At the B3LYP level, InScO3 (R3c) (remark: doubtful: it includes the strain energy of another functional's geometry) shows an excess enthalpy over a mechanical mixture of R-3c In2O3 and R-3c Sc2O3 of 15.84 meV per atom.
At the GGA-PBEsol level, a neutral Ag vacancy in AgCuAl2 (Pmmm) (32-atom cell) shows an electronic density of states near the Fermi level (within about 0.4 eV) of 0.306 states/eV per atom.
According to GGA-PBE, a (100)-oriented GaSb surface (I-4m2) (slab thickness = 16.4 Å) has an electronic density of states near the Fermi level (within about 0.2 eV) of 0.394 states/eV per atom.
According to PET-MAD-S 1.6 (machine-learned potential), Pt2GeSi (P21) (remark: doubtful) has a compression modulus of 175 GPa.